Computed values

Compound & Space group & System & Theory & Remark & Surface energy [J/m2] \\
\hline
Mo2 Nb1 V1 & Fm-3m & (110)-oriented surface, thickness t = 4.4 Å & HISS+SOC & doubtful: it includes the strain energy of another functional's geometry & 3.03 \\
ordered Ta$_{0.25}$Nb$_{0.75}$Ru & P4/mmm & (110)-oriented surface, thickness t = 6.4 Å & PET-OMAD-S (machine-learned potential) & - & 2.42 \\
LaScNi2Sn2 & P-3m1 & (10-10) surface, 3.8 Å film & PET-OMAD-S (machine-learned potential) & - & 1.48 \\
Ga1 K1 Se2 & C2/c & (001)-oriented surface, thickness t = 21.4 Å & PET-OMat-S (machine-learned potential) & - & 0.26 \\